Computed values

Task: estimate the HSE06-D3(BJ)//r²SCAN+rVV10 with a CCSD(T) cluster correction result for the reaction Si-H* + AlMe2(OiPr) → Si-Me* + AlHMe(OiPr) (ligand's swap with surface hydrogen) on Si(100)-(2×1):H (one H per dimer atom) (cell area 1.18 nm²) (remark: not checked against measurements).
Answer: adsorption energy before reaction (negative if bound) -0.61 eV, reaction energy (from the separated reactants to the separated products) -0.02 eV, reaction energy (from the separated reactants to the adsorbed products, before desorption) -0.42 eV and desorption energy of the gaseous product 0.39 eV